According to PBE+D3, a free-standing 2D crystal of GaIn4AlSe6 (remark: doubtful) has an IP of 5.87 eV.

According to PW91, a (100)-oriented film of AlSb (approximately 14 Å thick, with Bi on the outermost Sb sites) has an E_vac − E_F of 4.05 eV.

At the PW91 level, S substituting for Br in AgNaBr2 in R-3m (1 in 14) shows a net μ_spin per cell of 0.999 Bohr magnetons and a largest single-site spin moment (m_max) of 0.310 Bohr magnetons.

At the DFT (PBEsol) level, Heusler AlRu2Ta(110) (6.5 Å thin film) shows a calculated E_g of 0.00 eV.

At the PET-OMat-S (machine-learned potential) level, a neutral phosphorus-site vacancy in trigonal Al3PAs2 in P3m1 (vs. pure elements, 54 atoms/cell) shows a formation energy E_f of 3.97 eV.

At the vdW-DF-cx level, hexagonal InAg in P-6m2 shows a mean density of states in a window of roughly ±0.2 eV centred on E_F of 0.278 states/eV per atom and an average band velocity magnitude at E_F of 11.53 10⁵ m/s.

At the HSE06@PBE level, the (11-20) surface of In2GaAlP4 in P3m1 (10.1 Å film) shows an IP of 5.80 eV.

According to HSE06@PBE, rhombohedral AlGaO3(11-20) in R3c (9.9 Å thin film) has an IP of 8.41 eV.

According to DFT (PBE), tetragonal ordered K1.5Na0.5Ga3 in I4mm (remark: doubtful: it includes the strain energy of another functional's geometry) has a mixing energy relative to K2Ga3 and Na2Ga3 in the I4/mmm structure of 5.148 meV per atom.

According to DFT (PBE), chromium incorporated on the vanadium sublattice in monoclinic VTiSi4 in P21/m (1 in every 4 substituted) has a cell parameter a of 6.823 Å, a b-axis length of 3.580 Å, a lattice parameter c of 6.950 Å, a mean dopant–neighbour distance over the 10 closest atoms of 2.594 Å and a relative change in volume per atom of -0.235 %.

At the DFT (PBE) level, a (111)-oriented film of Ni (approximately 12 Å thick, with Pd on the outermost Ni sites) shows a mean density of states in a window of roughly ±0.2 eV centred on E_F of 1.487 states/eV per atom, a DOS spin polarization near E_F of -72.71 % and a largest single-site spin moment (m_max) of 0.726 Bohr magnetons.

According to optB88-vdW, a sheet of BiInSe2Te in R3m (1 layer) (remark: doubtful) has an IP of 6.00 eV.

At the optB88-vdW level, a free-standing 2D crystal of monoclinic MoTaS4 in Pm (layer number N = 1) shows an E_vac − E_F of 6.20 eV.

At the Stillinger-Weber (force field) level, orthorhombic ordered Cd0.2Zn0.8S0.2Te0.8 in Imm2 shows an average volume per atom of 27.5 A^3/atom.

According to DFT (PBEsol), rhombohedral In2AlScO6 in R3 has a bulk modulus K of 181 GPa.

At the rev-vdW-DF2 level, monoclinic ordered Sn0.5Ge0.5Bi2Te4 in C2/m shows a mean layer spacing of 13.84 Å.